DFT results

ordered Si0.5Ge0.5(0001) surface (space group #187), film thickness: 6.5 Å, termination: H by PET-MAD-S 1.6 (machine-learned potential) → γ (relative to bulk and molecular H2) 0.343 J/m^2
3C-silicon carbide(110) surface (space group #216), film thickness: 6.2 Å, termination: H by GGA-PBE → γ (relative to bulk and molecular H2) -0.111 J/m^2
hexagonal-diamond germanium(0001) surface, film thickness: 13.2 Å, termination: H by GGA-PBEsol → γ (relative to bulk and molecular H2) 0.311 J/m^2
silicon-XII(10-11) surface, film thickness: 19.8 Å, termination: H by LDA (remark: doubtful: it includes the strain energy of another functional's geometry) → γ (relative to bulk and molecular H2) -0.042 J/m^2